1. Sn3S4 in C2/m: r²SCAN+rVV10 atomic volume 24.2 Å³/atom
2. ScAl2N3 in Pmn2_1: r2SCAN meta-GGA atomic volume 11.0 Å³/atom
3. TlAgS in Pnma: r2SCAN meta-GGA atomic volume 24.3 Å³/atom
4. Bi6CdTe4 in R-3m: r²SCAN+rVV10 atomic volume 33.7 Å³/atom
5. Ti4NbC3N2 in I4/mmm: r2SCAN meta-GGA atomic volume 10.1 Å³/atom
6. ZnGaTiN3 in P2_1: r2SCAN meta-GGA atomic volume 11.8 Å³/atom
7. ThSn2N in P4/nmm: r2SCAN meta-GGA atomic volume 23.8 Å³/atom
8. Sb2Te7 in C2/m, no spin: rev-vdW-DF2 atomic volume 31.9 Å³/atom
9. KZn2O2 in I4/mmm: r2SCAN meta-GGA atomic volume 16.1 Å³/atom
10. CsB2As4 in I222: HSE06 hybrid DFT atomic volume 29.7 Å³/atom
11. TaNbMoSi6 in P2: r2SCAN meta-GGA atomic volume 14.1 Å³/atom
12. Mo2Al2GeSi in P4mm: r2SCAN meta-GGA atomic volume 14.7 Å³/atom